When substitutional molybdenum on the hafnium site in monoclinic HfO2 in P21/c (charge +1, spin 1/2, about C1 symmetry, nucleus: Mo with 7 O at 1.89 to 2.26 Å, part of the defect and with the most spin) is calculated with DD-PBE0 on HSE06 geometries (remark: transition-metal guests' couplings missed their lab check; the orbital term is left out, and may be large), the isotropic ⁹⁵Mo hyperfine coupling a is 87.8 MHz and the axial ⁹⁵Mo hyperfine coupling b (A∥ = a + 2b) is -35.7 MHz.